Simulation summary

We ran ωB97X-D3(BJ) on gaseous MoH(CO)4⁻ (singlet, anion of: tetracarbonylhydridomolybdenum) and found that its largest C-Mo-H angle is 137 degrees.